Q: What does r2SCAN meta-GGA give for Sc8Zn [I4/mmm]?
A: The mean Bader charge (Zn) is -2.08 e.

Task: estimate the r2SCAN meta-GGA result for PdPtAg [No. 156].
Answer: mean Bader charge (Pd) 0.00 e, mean Bader charge (Pt) -0.16 e and mean Bader charge (Ag) 0.17 e

Q: What does r2SCAN meta-GGA give for Ba4BiScTi4O15 [No. 65]?
A: The mean Bader charge (Ba) is 1.57 e, the mean Bader charge (Bi) is 1.92 e, the mean Bader charge (Sc) is 2.08 e, the mean Bader charge (Ti) is 2.33 e and the mean Bader charge (O) is -1.31 e.

Task: estimate the r2SCAN meta-GGA result for CoNiZnSn [F-43m].
Answer: mean Bader charge (Co) -0.16 e, mean Bader charge (Ni) -0.37 e, mean Bader charge (Zn) 0.28 e and mean Bader charge (Sn) 0.26 e

Task: estimate the r2SCAN meta-GGA result for Ag6AuIn [No. 123].
Answer: mean Bader charge (Ag) -0.01 e, mean Bader charge (Au) -0.38 e and mean Bader charge (In) 0.46 e

Q: What does r2SCAN meta-GGA give for Ba9In3O2 [No. 164]?
A: The mean Bader charge (Ba) is 1.05 e, the mean Bader charge (In) is -2.05 e and the mean Bader charge (O) is -1.48 e.

Task: estimate the r2SCAN+rVV10 result for In2GaF5 [No. 107].
Answer: mean Bader charge (In) 0.93 e, mean Bader charge (Ga) 2.13 e and mean Bader charge (F) -0.80 e

Q: What does r2SCAN meta-GGA give for Li3CrPu3S8 [No. 166]?
A: The mean Bader charge (Li) is 0.91 e, the mean Bader charge (Cr) is 1.42 e, the mean Bader charge (Pu) is 1.87 e and the mean Bader charge (S) is -1.22 e.

Task: estimate the r2SCAN meta-GGA result for pyrite CoS2.
Answer: mean Bader charge (Co) 0.74 e and mean Bader charge (S) -0.37 e

Q: What does r2SCAN+rVV10 give for BiO(NO3) [No. 54]?
A: The mean Bader charge (Bi) is 2.06 e, the mean Bader charge (N) is 0.92 e and the mean Bader charge (O) is -0.75 e.

Q: What does r2SCAN meta-GGA give for Pd2Pt9Ag [P4/mmm]?
A: The mean Bader charge (Pd) is 0.19 e, the mean Bader charge (Pt) is -0.08 e and the mean Bader charge (Ag) is 0.34 e.

Q: What does r2SCAN meta-GGA give for HoAu2Si2 [No. 139]?
A: The mean Bader charge (Ho) is 1.70 e, the mean Bader charge (Au) is -0.96 e and the mean Bader charge (Si) is 0.11 e.

Task: estimate the r2SCAN meta-GGA result for SrMoON2 [Pmc21].
Answer: mean Bader charge (Sr) 1.60 e, mean Bader charge (Mo) 2.38 e, mean Bader charge (O) -1.26 e and mean Bader charge (N) -1.36 e

Task: estimate the r2SCAN meta-GGA result for Zn6Sb [No. 123].
Answer: mean Bader charge (Zn) 0.06 e and mean Bader charge (Sb) -0.38 e

Task: estimate the r2SCAN meta-GGA result for SrCa3N2I2 [No. 156].
Answer: mean Bader charge (Sr) 1.40 e, mean Bader charge (Ca) 1.45 e, mean Bader charge (N) -2.04 e and mean Bader charge (I) -0.83 e

Task: estimate the r2SCAN meta-GGA result for Rb3NaHg2H8 [No. 164].
Answer: mean Bader charge (Rb) 0.81 e, mean Bader charge (Na) 0.83 e, mean Bader charge (Hg) 0.10 e and mean Bader charge (H) -0.44 e

Task: estimate the r2SCAN meta-GGA result for Na2MnGe2S6 [No. 9].
Answer: mean Bader charge (Na) 0.88 e, mean Bader charge (Mn) 1.22 e, mean Bader charge (Ge) 1.43 e and mean Bader charge (S) -0.97 e

Task: estimate the r2SCAN meta-GGA result for Mn2Fe(CN)6 [No. 162].
Answer: mean Bader charge (Mn) 1.58 e, mean Bader charge (Fe) 1.05 e, mean Bader charge (C) 0.89 e and mean Bader charge (N) -1.60 e

Task: estimate the r2SCAN meta-GGA result for Ta4Rh5 [I4/mmm].
Answer: mean Bader charge (Ta) 1.04 e and mean Bader charge (Rh) -0.83 e

Task: estimate the r2SCAN meta-GGA result for YPdCuZn [R3m].
Answer: mean Bader charge (Y) 1.71 e, mean Bader charge (Pd) -1.17 e, mean Bader charge (Cu) -0.58 e and mean Bader charge (Zn) 0.03 e

Q: What does r2SCAN+rVV10 give for RbLaS2 [No. 166]?
A: The mean Bader charge (Rb) is 0.80 e, the mean Bader charge (La) is 1.93 e and the mean Bader charge (S) is -1.36 e.

Q: What does r2SCAN meta-GGA give for WMnCoIr [No. 47]?
A: The mean Bader charge (W) is 0.70 e, the mean Bader charge (Mn) is 0.52 e, the mean Bader charge (Co) is -0.05 e and the mean Bader charge (Ir) is -1.17 e.

Task: estimate the r2SCAN+rVV10 result for C7H7NO4 [No. 33].
Answer: mean Bader charge (C) 0.27 e, mean Bader charge (H) 0.16 e, mean Bader charge (O) -0.84 e and mean Bader charge (N) 0.35 e

Q: What does r2SCAN meta-GGA give for Co2Ga [No. 139]?
A: The mean Bader charge (Co) is -0.11 e and the mean Bader charge (Ga) is 0.21 e.

Task: estimate the r2SCAN meta-GGA result for Nb6PdPt [No. 139].
Answer: mean Bader charge (Nb) 0.45 e, mean Bader charge (Pd) -1.07 e and mean Bader charge (Pt) -1.65 e

Q: What does r2SCAN meta-GGA give for Ta6Nb5W [No. 71]?
A: The mean Bader charge (Ta) is 0.05 e, the mean Bader charge (Nb) is 0.14 e and the mean Bader charge (W) is -1.01 e.

Q: What does r2SCAN meta-GGA give for MgPt7In2P2 [No. 139]?
A: The mean Bader charge (Mg) is 1.67 e, the mean Bader charge (Pt) is -0.57 e, the mean Bader charge (In) is 0.81 e and the mean Bader charge (P) is 0.37 e.

Task: estimate the r2SCAN meta-GGA result for Hf3MnRu2 [No. 123].
Answer: mean Bader charge (Hf) 1.37 e, mean Bader charge (Mn) -0.89 e and mean Bader charge (Ru) -1.61 e

Task: estimate the r2SCAN meta-GGA result for Ti5Au6Al [No. 71].
Answer: mean Bader charge (Ti) 1.40 e, mean Bader charge (Au) -1.50 e and mean Bader charge (Al) 1.99 e

Task: estimate the r2SCAN+rVV10 result for C14H14CuN4O6 [P-1].
Answer: mean Bader charge (Cu) 1.29 e, mean Bader charge (C) 0.72 e, mean Bader charge (O) -1.19 e, mean Bader charge (N) -1.30 e and mean Bader charge (H) 0.07 e

Q: What does r2SCAN+rVV10 give for Li2PbSnCl8 [P-1]?
A: The mean Bader charge (Li) is 0.90 e, the mean Bader charge (Pb) is 1.36 e, the mean Bader charge (Sn) is 2.14 e and the mean Bader charge (Cl) is -0.66 e.

Q: What does r2SCAN meta-GGA give for La3Au2N [Cmcm]?
A: The mean Bader charge (La) is 1.59 e, the mean Bader charge (Au) is -1.52 e and the mean Bader charge (N) is -1.73 e.